DFT results

compound  space group  functional  result
CsK5F6  C2/m  r2SCAN + SOC  SOC-induced valence-band spin splitting 0.00 meV; α (VB spin splitting) 0.00 eV Å; conduction-electron spin splitting 0.00 meV; spin-splitting parameter α of the conduction band 0.00 eV Å
monoclinic Sc2Hf6Zr  C2/m, monoclinic  r²SCAN  calculated Eg (with SOC) 0.00 eV
triclinic Li5Fe2(CO3)2(PO4)2  P1, triclinic  HSE06  calculated min. direct gap 1.22 eV
monoclinic K3Bi2(PO4)3  C2/c, monoclinic  r²SCAN  C46 4.1 GPa